DFT results

Within r²SCAN+rVV10, amorphous B60C7H33 (at.%, density 1.481 g/cm³) (remark: a learned potential made the glass; the alloy has partly unmixed) is found to have a minimum thermal conductivity at room temperature (Cahill-Pohl model) of 1.7 W m⁻¹ K⁻¹, a high-temperature k_min from the Cahill model of 2.4 W m⁻¹ K⁻¹, a longitudinal acoustic velocity of 8.13 km/s and a transverse sound velocity of 5.04 km/s.
Within r²SCAN+rVV10, amorphous Zr0.73Hf0.27O0.819N0.787 (remark: a learned potential made the glass) is found to have a mass density (ρ) of 6.73 g/cm3.